First-principles data

otherwise H-terminated Si(001)-2×1, band of the wag of GeH2 bonded to two Si (mixed with the twist of GeH2 bonded to two Si; one mode per cell) at the reacting site before the step Cl* + H* → HCl(g) (with one atom from each of two neighbouring top atoms that aren't dimerised (GeH-Cl and GeH-H); each site atom also has an outer H), A_cell = 2.4 nm² / rev-vdW-DF2 / harmonic normal-mode frequency: 558 cm⁻¹
Pca2_1 ZrO2 (111) slab in vacuum (10 cation layers), c as the polar axis, uptake of 4 H2O per surface plus transfer of 1 H⁺ from the positive to the negative surface, cell area 46 Å² / PBEsol on r2SCAN+rVV10 geometries (remark: not checked against measurements; some molecules are loosely bound and turn easily; sensitive to the arrangement of H) / vacuum level step across the film (positive-polarization side minus negative-polarization side): 0.98 eV
amorphous SiO2 with a surface F coverage of 4.1 nm⁻², etch step (*O)SiF3 + HF(g) → *OH + SiF4(g) (HF breaking the last Si-O back bond; once the site has reacted with 1 HF), Si center with bond distances of 1.56, 1.57 and 1.57 Å to F and 1.61 Å to O before reaction, 1.61 Å bond cleaved, 1.45 nm² simulation cell / r2SCAN+rVV10 (remark: one edge is a state of the slab's back; one patch of a glass that a learned potential made; one site of one small amorphous model; the surface is metastable, as it has a lower form) / E_HOMO − E_vac of the slab before reaction: -8.87 eV / energy of the lowest unoccupied state of the initial slab, referenced to vacuum: -2.41 eV / position of the slab's highest occupied electronic level after the step and loss of any gaseous product (vacuum level set to zero): -8.94 eV
In(acac)3 crystal, molecular crystal, P21/c symmetry, primitive-cell Z = 4, hypothetical structure with the Cr analogue as template / rev-vdW-DF2 (remark: this method missed its lab check on differences between like compounds; melting and decomposition are ignored; this method overstates metal-organics' vapor pressures, on average over tenfold; a very soft mode may overstate the entropy and pressure; this functional's sublimation energies depend on the pseudopotentials) / log10 vapour pressure (Pa) at 25 °C: -3.2 / log10 vapour pressure (Pa) at 50 °C: -1.3 / log10 vapour pressure (Pa) at 100 °C: 1.6 / log10 vapour pressure (Pa) at 150 °C: 3.9 / subl. temp. (VP = 1 mmHg): 383 K
amorphous In-Ga-Zn oxide (In:Ga:Zn = 1:3:6), O atom (bonded to 4 Zn at 1.93 to 2.15 Å), defect-free, quenched sample 4 / LAK on r2SCAN geometries (remark: such values missed their lab check; a learned potential made the glass; the sign means little, as η is near 1) / ¹⁷O quadrupolar coupling constant C_Q: -1.90 MHz
gaseous SbF2, name: antimony difluoride / binary-encounter-Bethe (BEB) theory on Hartree-Fock orbitals with an ωB97M-V threshold (remark: not checked against measurements) / Maxwellian electron-impact ionization rate coefficient at Te = 2 eV: 1.9e-16 m³/s / Maxwellian electron-impact ionization rate coefficient at Te = 3 eV: 1.2e-15 m³/s / Maxwellian electron-impact ionization rate coefficient at Te = 5 eV: 6.8e-15 m³/s / Maxwellian electron-impact ionization rate coefficient at Te = 10 eV: 3.5e-14 m³/s
amorphous In-Ga-Zn oxide (In:Ga:Zn = 10:1:1), O atom (bonded to 4 In; 2.53 Å from the defect) at an O vacancy (charge 0; the missing O was bonded to 4 In; nearest metals In at 2.0 Å, In at 2.0 Å, In at 2.5 Å, In at 3.0 Å and Zn at 3.4 Å) / r2SCAN (remark: such values missed their lab check; a learned potential made the glass; it may ionize in a larger cell) / ¹⁷O quadrupolar coupling constant C_Q: -1.92 MHz / quadrupole asymmetry parameter η: 0.40
a free-standing (111) film of 5 cation layers cut from rhombohedral (R3) HfO2, indexed on a 5.1 × 5.1 × 5.1 Å cell, in-plane lattice relaxed, with areas as cut, bare, faces named by its polarization as cut / r2SCAN+rVV10 (remark: not checked against measurements; the film left that phase as it relaxed, and what it became depends on the search) / ⟨M–O⟩ bond length of 2-coordinated O at the negative polar (P⁻) termination: 1.98 Å / mean Bader charge qB of oxygen with 2 cation neighbours at the negatively polarised face: -1.25 e / ⟨M–O⟩ bond length of 3-coordinated O at the negative polar (P⁻) termination: 2.12 Å / mean Bader charge qB of oxygen with 3 cation neighbours at the negatively polarised face: -1.33 e / ⟨M–O⟩ bond length of 4-coordinated O at the negative polar (P⁻) termination: 2.18 Å / mean Bader charge qB of oxygen with 4 cation neighbours at the negatively polarised face: -1.33 e
monoclinic ZnGaInO4 in P2/m, Sb atom occupying a Ga lattice site, Ga and Zn ordered in rows, charge +1, spin 1/2, about Cs symmetry, nucleus: Ga with 4 O at 1.87 to 1.91 Å, 3.28 Å from the atom with the most spin / HSE06 (remark: this charge is never the stable one; the isotropic part lacks core polarization) / A_iso(⁶⁹Ga): 42.1 MHz / ⁶⁹Ga anisotropic hyperfine parameter b (A∥ = a + 2b): 1.30 MHz
cubic IrLaSi in P2_13, relaxed using the r2SCAN functional / PBEsol + Boltzmann transport with a constant mean free path (remark: not checked against measurements) / orbital magnetoresistance with the field perpendicular to the current (three-axis average, field × mean free path = 100 T nm): 0.91 % / orbital magnetoresistance with the field perpendicular to the current (three-axis average, field × mean free path = 1000 T nm): 40 % / orbital Δρ∥/ρ0 averaged over three axes at Bℓ = 100 T·nm: 0.39 % / orbital Δρ∥/ρ0 averaged over three axes at Bℓ = 1000 T·nm: 9.3 %
gaseous IrO2Br, name: bromodioxoiridium / ωB97M-V without VV10//ωB97X-D3(BJ) / dipole moment μ: 0.04 D
Ga-Y co-doped wurtzite AlN with 8.33% Ga and 8.33% Y on the cation sites, fully relaxed, single Al40Ga4Y4N48 SQS / LDA (remark: not checked against measurements) / lattice constant a: 3.150 Å / c-axis lattice parameter: 5.017 Å
C at the Ru/TiN coincidence phase boundary, (0001) plane of Ru against the Ti-terminated (111) plane of TiN, area per solute 1.01 nm², supercell with 16:13 surface cells, rotation angle 13.9°, in-plane strains in TiN of 0.3% and 0.3% / PBEsol (remark: the same calculation in r2SCAN missed its lab check; an idealized interface, with no sites tried inside the TiN; the conductor would break within itself first) / solute-induced change in the work of separation per solute atom in the Rice-Wang model, solute on the TiN side after fracture (negative = embrittling): 0.52 eV
gaseous SiCl(NH2)⁻, doublet, anion of: amidochlorosilicon / ωB97X-D3(BJ) / Hirshfeld charge on Si: -0.30 e / Hirshfeld charge on Cl: -0.43 e / Hirshfeld fragment charge of the amide (NH2) ligand: -0.27 e / Hirshfeld spin density on Si: 0.84 / Hirshfeld spin density on Cl: 0.07 / Hirshfeld spin population on the NH2 ligand: 0.09
CuAu-ordered Ga0.5Al0.5As in P-4m2, Ge atom occupying an Al lattice site, chemically ordered alloy / DD-RSH-CAM / shortest Ge–As separation, defect charge -1: 2.48 Å / off-centre displacement of the Ge atom at charge -1: 1.43 Å
NH_ads on molybdenum (321) / r2SCAN+rVV10//rev-vdW-DF2 (remark: the same calculation in rev-vdW-DF2 missed its lab check) / energy of formation from NH3(g) and H2(g): -1.45 eV